r²SCAN+D4 run on ZnAl2O4 spinel (Fd-3m, No. 227) finished: mean clamped-ion dielectric constant = 3.216, isotropically averaged refractive index n(λ → ∞) = 1.793, ne − no = 0.000; vs measured: refractive index 1.782 (spinel, at 589 nm)